Simulation summary

The recoil ejection of SO3 from the surface of monolayer of MoS2, then modified (added O: 5.7 per nm²) (kick along the outward normal to the group SO3 as a whole with ligands that it shared with its neighbours, which has 1 S-Mo, 1 S-O and 1 O-Mo bonds to the surface and whose S lies 1.18 Å below the highest atom, 1.40 nm² cell at 0 K, one trajectory after a recoil of 3.903 eV) was studied in r2SCAN molecular dynamics (remark: may be off, as the trajectory didn't conserve energy well), where its backward pull on the SO3 unit 19.75 fs into the trajectory equals 3.77 eV/Å, its backward pull on the SO3 unit 43.72 fs into the trajectory equals 1.12 eV/Å, its backward pull on the SO3 unit 79.5 fs into the trajectory equals 0.26 eV/Å, its backward pull on the SO3 unit 118.5 fs into the trajectory equals 0.11 eV/Å and its backward pull on the SO3 unit 160.49 fs into the trajectory equals 0.09 eV/Å.